Simulation summary

Calculations on a slab model of the (11-20) surface of ordered Ga0.5Al0.5As (about 8 Å thick ({110} on the underlying cubic axes)) with HSE06@PBE yield an ionisation energy of 5.54 eV.